Computed values

When the Cs₂RbFeF₆(110) surface (Fm-3m) (13.0 Å film) is calculated with GGA-PBEsol, the surface formation energy is 0.27 J m⁻².
We ran vdW-DF-cx on a (11-20)-cut slab of TiZnGa (about 8 Å thick, with Pb for the outermost Ga) and found that its DOS within ~0.2 eV of E_F is 0.599 states/eV per atom.
We ran r2SCAN+SOC on the Rb_Ba defect in Ba₂SrGa (P4/mmm) (1 in 16) and found that its DOS within ~0.4 eV of E_F is 0.959 states/eV per atom.
When Ta₄Nb₅ (I4/mmm) is calculated with MACE-MPA-0 (machine-learned potential), the ΔH_f is -0.01 eV atom⁻¹.
We ran BLYP on the neutral Vac_Sc defect in a sheet of ScInS₃ (20-atom cell) (remark: doubtful: the cell, or its vacuum, may be too small for this result) and found that its CBM depth below vacuum is 5.52 eV.
We ran HSE06 hybrid DFT on the neutral Cu_Ir defect in NbIrCu₄ (F-43m) (24-atom cell, from the pure elements) (remark: doubtful: it includes the strain energy of another functional's geometry) and found that its formation energy E_f is 1.90 eV.
When the WMo₃Ru₄(11-20) surface (P-6m2) (4.1 Å film) is calculated with HSE06 hybrid DFT, the theoretical E_g is 0.00 eV.
When V₄Co₄SiGe₃ (P-43m) is calculated with GGA-PBEsol, the ρ is 7.130 g cm⁻³, the average nearest-neighbor distance is 2.340 angstrom, the a-axis lattice constant is 5.425 angstrom, the average nearest-neighbor distance around Si (CN = 4) is 2.321 angstrom and the average nearest-neighbor distance around Ge (CN = 4) is 2.359 angstrom.
When the Ba₂AgCu(11-20) surface (R3m) (6.9 Å film) is calculated with SG4, the theoretical E_g is 0.00 eV.
When the neutral Vac_Br defect in Rb₄MnBr₆ (R-3c) (44-atom cell) is calculated with r2SCAN+rVV10, the cell spin magnetic moment is 19 μ_B and the largest local spin magnetic moment μ_spin is 4.635 μ_B.
When the Re_V defect in alpha-V₂O₅ (Pmmn) (1 in 8) is calculated with PBEsol+U, the cell spin magnetic moment is 2 μ_B and the largest local spin magnetic moment μ_spin is 0.932 μ_B.
When AuGaSe₂ (Pna2₁) is calculated with r2SCAN meta-GGA, the mean atomic volume is 25.2 Å^3/atom.
When the neutral Snᵢ defect in ZnSnSi₂O₇ (C2/c) (44-atom cell, from the pure elements) is calculated with HSE06 hybrid DFT (remark: doubtful: it includes the strain energy of another functional's geometry), the formation energy E_f is 5.14 eV.
When the neutral Vac_Rh defect (4-fold site) in Ba₂Rh₃IrSn₄ (P-4m2) (30-atom cell, from the pure elements) is calculated with r2SCAN+SOC (remark: doubtful: it includes the strain energy of another functional's geometry), the formation energy E_f is 0.86 eV.
We ran SevenNet-0 (machine-learned potential) on MgZn₃S₂Te₂ (Pm) and found that its Hill shear modulus is 13.19 GPa, its Hill-averaged Young's modulus is 36.24 GPa, its polycrystalline Poisson's ratio ν (Hill average) is 0.374, its longitudinal sound velocity v_l (polycrystalline) is 3.857 km/s, its isotropic aggregate V_S is 1.731 km/s and its θ_D from elastic constants is 197.6 K.
When the (010) surface of Hf6In5Sb (Cmmm) (19.8 Å film) is calculated with mBEEF, the DOS within ~0.2 eV of E_F is 0.620 states/eV per atom.